First-principles data

| Compound | Space group | System | Functional | Remark | Result |
|---|---|---|---|---|---|
| α-cristobalite SiO2(101) surface with 4.9 single silanol groups per nm² | - | band of the C-H stretch of CH2 bonded to two C (mixed with the symmetric C-H stretch of CH2 bonded to two C; one mode per cell) at the reacting site after the step O-H* + Ir(EtCp)(cod) → O-Ir(cod)* + EtCpH (cod = 1,5-cyclooctadiene), 1.6 nm² supercell | r2SCAN+rVV10 | such values missed their lab check in r2SCAN+rVV10; the product may have lower forms | harmonic frequency ω 2988 1/cm; anharmonic frequency (Morse estimate) 2855 1/cm; harmonic wavenumber after deuteration (H → D) 2177 1/cm |
| hafnium zirconate | Pc, monoclinic | C-Y pair (C_{O}–Y_{Zr}), polar orthorhombic phase, Hf and Zr in alternate (001) planes, charge +1, at a 3-fold site of O, C1 symmetry, local vibrational mode: the only one | RPBE at r2SCAN's lattice | its lab check passed, but had no case like this | harmonic frequency ω 900 1/cm |
| hydroxylated m-HfO2(001) surface at a bridging OH coverage of 7.6 nm⁻² | - | band of the bend of OH bonded to two Hf (the highest in wavenumber of 4 such; 2 modes per cell) at the reacting site after the step O-H* + O-HfCl3* → (O)2HfCl2* + HCl (earlier: HfCl4 binds at O-H and loses Cl as HCl; one surface proton had also moved), 1.1 nm² supercell | DFT (PBEsol) | such values missed their lab check in r2SCAN+rVV10; the product may have lower forms | harmonic vibrational frequency (intensity-weighted average) 1174 1/cm |
| Ru(0001) with a (2×2) O adlayer at quarter-monolayer coverage in hcp hollows | - | band of the in-plane vibration of H bonded to three Ru (the higher in wavenumber of 2 such; one mode per cell) at the reacting site after the step MeOH → OMe* + H* (MeOH dissociates at a bond to H), 1.0 nm² supercell | DFT (PBEsol) | such values missed their lab check in r2SCAN+rVV10; the product may have lower forms | harmonic frequency ω 876 1/cm |
| uncovered (111) face of iridium | - | band of the wag of NH2 bonded to two Ir (the higher in wavenumber of 2 such; one mode per cell) at the reacting site after the step N2H4 → NH2* + NH2* (N2H4 dissociates at its N-N bond), 1.0 nm² supercell | r2SCAN+rVV10 | such values missed their lab check in r2SCAN+rVV10; the product may have lower forms | harmonic frequency ω 861 1/cm; harmonic wavenumber after deuteration (H → D) 674 1/cm |
| β-Si3N4(0001) with surface densities of 6.0 nm⁻² for NH2 and 6.0 nm⁻² for NH | - | band of the Si-N stretch of NH2 bonded to Hf and Si (one mode per cell) at the reacting site before the step N-Hf(NH2)(NMe2)2* + NH3 → N-Hf(NH2)2(NMe2)* + HNMe2 (earlier: Hf(NMe2)4 binds at N-H and loses NMe2 as HNMe2, then NH3 replaces the grafted group's NMe2 with NH2, releasing HNMe2), 1.5 nm² supercell | rev-vdW-DF2 | such values missed their lab check in r2SCAN+rVV10 | harmonic frequency ω 767 1/cm |
| cubic indium(III) phosphide | F-43m, cubic | Be-O pair (Be_{In}–O_{P}), charge +2, Cs symmetry, local vibrational mode: the 3rd highest of 8 found about its light atoms, an asymmetric P-Be-P stretch | HSE06 at r2SCAN's lattice | - | harmonic wavenumber for a supercell of 64 lattice sites with single-k-point sampling 579 1/cm |
| Si(001)-(2×1):H surface (termination intact outside the sites involved) | - | band of the wag of GeH2 bonded to two Ge (one mode per cell) at the reacting site after the step Ge2H6(g) → Ge2H5* + H* (at the two atoms of one dimer (bare Ge and bare Ge)), 2.4 nm² supercell | r2SCAN+rVV10 | the product may have lower forms | harmonic frequency ω 607 1/cm; harmonic wavenumber after deuteration (H → D) 438 1/cm |
| CaF2 | Fm-3m | O on F's site next to Y on Ca's site, charge +1, Cs symmetry, local vibrational mode: the only one | RPBE at r2SCAN's lattice | may lie within the host's longitudinal optical band | harmonic frequency ω 457 1/cm |
| zinc-blende GaAs | F-43m | B on Ga's site next to Cu on Ga's site, charge -2, Cs symmetry, local vibrational mode: the 3rd highest of 3 | PBEsol at r2SCAN's lattice | - | harmonic wavenumber for a supercell of 64 lattice sites with single-k-point sampling 465 1/cm |
| zincblende ZnS(110) surface with one H2S adsorbed per surface Zn atom and 1/3 of the molecules dissociated to SH + H | - | band of the free S-H stretch of hydrogen-bonded SH2 bonded to Zn (one mode per cell) at the reacting site before the step S-H* + HfCl4 → S-HfCl3* + HCl, 1.2 nm² supercell | r2SCAN+rVV10 | - | harmonic frequency ω 2642 1/cm; harmonic wavenumber after deuteration (H → D) 1897 1/cm |
| clean Si0.5Ge0.5(001)-2×1 | - | band of the Si-Si stretch of SiH2 bonded to C and Si (mixed with the motion of the slab's own bonds; one mode per cell) at the reacting site after the step SiH3CH3(g) → SiH2CH3* + H* (at the two atoms of one dimer (bare Si and bare Si)), 2.5 nm² cell | DFT (PBEsol) | the product may have lower forms | harmonic frequency ω 449 1/cm |
| amorphous InGaZnO4 with 6.9 OH/nm² | - | band of the W-F stretch of F bonded to W (mixed with the bend of OH bonded to two Zn; the lower in wavenumber of 2 such; 2 modes per cell) at the reacting site after the step O-H* + WF6 → O-WF5* + HF, 1.2 nm² supercell | rev-vdW-DF2 | such values missed their lab check in r2SCAN+rVV10; one small patch, and a learned potential made the glass; the product may have lower forms | harmonic vibrational frequency (intensity-weighted average) 623 1/cm |
| clean (0001) facet of hexagonal La2O3 | - | gain peak (mostly the umbrella of CH3 bonded to Si) in the infrared difference spectrum (after less before, reacting groups only, field normal to the surface, 20 cm-1 line width) of the step SiMe3(NMe2) → SiMe3* + NMe2*, 1.2 nm² supercell | r2SCAN+rVV10 | such values missed their lab check in r2SCAN+rVV10; the product may have lower forms | harmonic frequency ω 1278 1/cm |
| argutite (germanium oxide) | - | Al-N pair (Al_{Ge}–N_{O}), charge +4, C1 symmetry, local vibrational mode: the 3rd highest of 4 found about its light atoms, mainly a stretch of O-Al | PBEsol at r2SCAN's lattice | its lab check passed, but had no case like this; the defect has a further local mode, which wasn't calculated; further local modes may be missing | harmonic frequency ω 929 1/cm |
| periclase (magnesia) | - | B-B pair (B_{Mg}–B_{Mg}), charge +2, Ci symmetry, local vibrational mode: the 7th highest of 8, shared by the defect's B and B | r2SCAN meta-GGA | its lab check passed, but had no case like this | harmonic frequency ω 761 1/cm; harmonic wavenumber ω for the doubly ¹⁰B-substituted defect (¹¹B₂ → ¹⁰B₂) 783 1/cm |
| AlN(10-10) with all Al on-top sites singly occupied by NH2 and all N on-top sites by H | - | loss peak (mostly the N-H stretch of NH bonded to three Al) in the infrared difference spectrum (after less before, reacting groups only, field normal to the surface, 20 cm-1 line width) of the step N-H* + N-Hf(NH2)3* → (N)2Hf(NH2)2* + NH3 (earlier: HfCl4 binds at N-H and loses Cl as HCl, then NH3 replaces the grafted group's Cl with NH2, releasing HCl (three times)), 0.9 nm² supercell | r2SCAN+rVV10 | the product may have lower forms | harmonic frequency ω 3410 1/cm |
| 4H-carborundum | - | P-vacancy pair (P_{Si}–Va_{Si}), 4H polytype, charge -3, Cs symmetry, local vibrational mode: the 3rd highest of 3 found about its light atoms, mostly of atoms other than the defect's P, in a phonon gap | RPBE at r2SCAN's lattice | its lab check passed, but had no case like this; the defect has a further local mode, which wasn't calculated | harmonic frequency ω 693 1/cm |
| 2H-WSe2 | P63/mmc | P on Se's site, 2H polytype, at the measured lattice, charge -1, C3v symmetry, local vibrational mode: the 2nd highest of 2, 2-fold degenerate | DFT (PBEsol) | - | harmonic frequency ω 333 1/cm |
| wurtzite gallium(III) nitride | P6_3mc, hexagonal | Be-F pair (Be_{Ga}–F_{i}), charge -1, Cs symmetry, local vibrational mode: the 7th highest of 7, in a phonon gap | r2SCAN meta-GGA | its lab check passed, but had no case like this | harmonic frequency ω 464 1/cm |
| cubic BAs | F-43m | C on As's site next to a vacancy of B, charge -1, C3v symmetry, local vibrational mode: the 3rd highest of 5, mostly of atoms other than the defect's C, in a phonon gap | RPBE at r2SCAN's lattice | its lab check passed, but had no case like this; the ground state's spin is unsure; another spin is lower in r2SCAN | harmonic wavenumber for a supercell of 64 lattice sites with single-k-point sampling 544 1/cm |
| clean Si0.25Ge0.75(001)-2×1 | - | band of the antisymmetric P-H stretch of PH2 bonded to Si (one mode per cell) at the reacting site after the step PH3(g) → PH2* + H* (at the two atoms of one dimer (bare Si and bare Si)), 2.5 nm² cell | r2SCAN+rVV10 | the product may have lower forms | harmonic frequency ω 2360 1/cm; anharmonic frequency (Morse estimate) 2267 1/cm; harmonic wavenumber after deuteration (H → D) 1696 1/cm |
| wurtzite BeO | P63mc | vacancy of O next to interstitial H, charge -1, Cs symmetry, local vibrational mode: the 2nd highest of 3 | RPBE at r2SCAN's lattice | - | harmonic frequency ω 1689 1/cm |
| hydroxylated α-Al2O3(0001) (15.3 bridging OH/nm²) | - | band of the antisymmetric Mo-O stretch of O bonded to two Al and Mo (mixed with the skeletal bend at Al bonded to six O; one mode per cell) at the reacting site before the step O-H* + (O)2MoF4* → (O)3MoF3* + HF (earlier: MoF6 binds at O-H and loses F as HF, then the grafted group loses F as HF to another O-H), 1.4 nm² supercell | DFT (PBEsol) | such values missed their lab check in r2SCAN+rVV10; less sure, as it couples to atoms that were held | harmonic frequency ω 726 1/cm |
| CuAu-I ordered InGaAs2 | P-4m2 | C on As's site next to C on As's site, In and Ga in alternate (001) planes (the real alloy is mostly random), charge +2, C1 symmetry, local vibrational mode: the 2nd highest of 4 found about its light atoms | r2SCAN meta-GGA | - | harmonic frequency ω 430 1/cm; harmonic wavenumber for a supercell of 64 lattice sites with single-k-point sampling 427 1/cm; ω_harm (both defect ¹²C → ¹³C) 415 1/cm |
| wurtzite ZnO | P63mc | Li on Zn's site next to Si on Zn's site, charge +1, Cs symmetry, local vibrational mode: the highest of 8 found about its light atoms, mainly a stretch of O-Si | HSE06 at r2SCAN's lattice | its lab check passed, but had no case like this; further local modes may be missing | harmonic frequency ω 886 1/cm |
| bare Rh(111) | - | gain peak (mostly the antisymmetric C-H stretch of CH3 bonded to C; the higher in wavenumber of 2 such) in the infrared difference spectrum (after less before, reacting groups only, field normal to the surface, 20 cm-1 line width) of the step ZnEt2 → ZnEt* + Et*, 1.0 nm² cell | r2SCAN+rVV10 | such values missed their lab check in r2SCAN+rVV10; the product may have lower forms | harmonic frequency ω 3035 1/cm |
| c-indium sesquioxide | - | Ge-N pair (Ge_{In}–N_{O}), charge +3, C1 symmetry, local vibrational mode: the 2nd highest of 2, mainly a stretch of Ge-N | PBEsol at r2SCAN's lattice | its lab check passed, but had no case like this | harmonic frequency ω 665 1/cm |
| rutile stannic oxide | P4_2/mnm, tetragonal | N-H pair (N_{O}–H_{i}), charge 0, Cs symmetry, local vibrational mode: the highest of 4, mainly a stretch of N-H | RPBE at r2SCAN's lattice | - | harmonic frequency ω 3291 1/cm |